Calculated properties

According to DFT (r2SCAN), Ti5NbZn2 [I4/mmm] has a ρλ along the worst axis of 22.7 ×10⁻¹⁶ Ω m² and a degree of spin polarization of the current of 9 %. According to DFT (r2SCAN), PdRhIrS4 [Imma] has a ρλ along the worst axis of 25.3 ×10⁻¹⁶ Ω m². At the r2SCAN+rVV10 level, La4SiTeS2 [P2/m] shows a ρλ along the worst axis of 32.4 ×10⁻¹⁶ Ω m². At the DFT (r2SCAN) level, bilayer perovskite Sr3Rh2O7 shows a ρλ along the worst axis of 638 ×10⁻¹⁶ Ω m² and a degree of spin polarization of the current of -100 %. According to DFT (r2SCAN), Ta2Cr3Si [P63/mmc] has a ρλ along the worst axis of 27.9 ×10⁻¹⁶ Ω m². According to DFT (r2SCAN), YAu6In [Pmm2] has a ρλ along the worst axis of 17.3 ×10⁻¹⁶ Ω m². According to DFT (r2SCAN), NbPd4Pt2 [P1] has a ρλ along the worst axis of 25.7 ×10⁻¹⁶ Ω m². According to DFT (r2SCAN), HfTiAg2 [P4mm] has a ρλ along the worst axis of 21.8 ×10⁻¹⁶ Ω m². According to DFT (r2SCAN), BaPt2Zn3 [P6/mmm] has a ρλ along the worst axis of 21.3 ×10⁻¹⁶ Ω m². At the r2SCAN+rVV10 level, Y3SiTe2 [C2/c] shows a ρλ along the worst axis of 33.6 ×10⁻¹⁶ Ω m². According to DFT (r2SCAN), SrCu2Ge2 [P4/nmm] has a ρλ along the worst axis of 19.8 ×10⁻¹⁶ Ω m². According to DFT (r2SCAN), SrAg3In2 [P6_3/mmc] has a ρλ along the worst axis of 20.6 ×10⁻¹⁶ Ω m². According to DFT (r2SCAN), VMoPd4 [P4/mmm] has a ρλ along the worst axis of 28.4 ×10⁻¹⁶ Ω m². According to DFT (r2SCAN), ordered Zr0.5Ti2.5Zn2 [P4/mmm] has a ρλ along the worst axis of 96.4 ×10⁻¹⁶ Ω m². According to DFT (r2SCAN), MgCuIn4 [I4/mcm] has a ρλ along the worst axis of 16.4 ×10⁻¹⁶ Ω m². According to DFT (r2SCAN), YRh2Sb2 [P4/nmm] has a ρλ along the worst axis of 21.4 ×10⁻¹⁶ Ω m² and a degree of spin polarization of the current of 9 %. At the DFT (r2SCAN) level, Zr2NiN [Cmcm] shows a ρλ along the worst axis of 49.6 ×10⁻¹⁶ Ω m². According to DFT (r2SCAN), BaAg2Sn2 [P4/nmm] has a ρλ along the worst axis of 26.4 ×10⁻¹⁶ Ω m². According to DFT (r2SCAN), SmRuSi [P4/nmm] has a ρλ along the worst axis of 16.7 ×10⁻¹⁶ Ω m². According to DFT (r2SCAN), ZrSi2-type LuGe2 has a ρλ along the worst axis of 23.6 ×10⁻¹⁶ Ω m². At the DFT (r2SCAN) level, MgCuAl [Cmcm] shows a ρλ along the worst axis of 16.2 ×10⁻¹⁶ Ω m². According to DFT (r2SCAN), TaNiCu [P-6m2] has a ρλ along the worst axis of 8.89 ×10⁻¹⁶ Ω m². According to DFT (r2SCAN), Rh2ZnB2 [I4/mmm] has a ρλ along the worst axis of 50.8 ×10⁻¹⁶ Ω m². At the DFT (r2SCAN) level, CaAl3Ge [I4mm] shows a ρλ along the worst axis of 15.1 ×10⁻¹⁶ Ω m².